Computed values

formula; symmetry; functional; result
tetragonal AcBiO2Te; I4mm; r²SCAN+rVV10; formation energy -2.14 eV per atom
tetragonal ZnAl2GeAs4(102) slab; I-42m; DFT (r2SCAN); surface energy 0.80 J/m²
triclinic Ca2CuCl5; P-1; hybrid DFT (HSE06); theoretical band gap 4.65 eV
rhombohedral CsLaTe2; R-3m; DFT (r2SCAN); "density 4.98 g/cm³; cohesive energy 4.06 eV/atom"